Calculated properties

W in Im-3m, ordered alloy with Ru on 1 of 16 W sites, neutral W15Ru cell of symmetry Pm-3m, in tension along [100], other stresses relaxed
functional: DFT (r2SCAN)
lateral strain normal to both the tensile axis and [010] at 13.4% elongation: -4.1 %
lateral strain normal to both the tensile axis and [010] at 15% elongation: -4.7 %
lateral strain normal to both the tensile axis and [010] at 17.5% elongation: -5.8 %